Calculated properties

PBEsol ΔSCF on HSE06 geometries gives a Hf atom (bonded to 6 O at 1.95 to 2.32 Å; 3.4 Å from the defect's centre; 1.4 Å into the monoclinic HfO2 from the interface) at an O vacancy with added 2 H (charge +4; 0.1 Å into the amorphous SiO2 from the interface) in a stack of monoclinic HfO2(001) on amorphous SiO2 (remark: atoms' shifts narrowly missed their lab check; one small model of the interface; the passivant doesn't stay bonded at the defect; a final state kept from drawing electrons into an empty level; the frozen core made Hf's shifts 21% too large in test molecules) a Hf 4f XPS chemical shift from the mean line inside the monoclinic HfO2 layer of the defect-free stack of 1.77 eV, an initial-state binding-energy shift ΔE_init of Hf 4f w.r.t. the interior average of pristine monoclinic-phase HfO2 of 1.72 eV and a Hf 4f core-level shift due to final-state effects, taking as reference the mean line inside the defect-free monoclinic HfO2 layer of 0.05 eV.